Computed values

Task: estimate the PET-OMat-S (machine-learned potential) result for Sn₂AuCu₂Ag (I4mm, No. 107).
Answer: lowest zone-center optical phonon frequency (negative if imaginary) 49.48 cm⁻¹

Task: estimate the r2SCAN meta-GGA result for RhMnCaP₂ (I-4m2, No. 119) (-0.5% uniaxial strain along [100]).
Answer: mean density of states in a window of roughly ±0.2 eV centred on EF 0.372 states/eV per atom, E_strained − E_unstrained 0.295 meV per atom and uniaxial stress σ (positive in tension) -1.196 GPa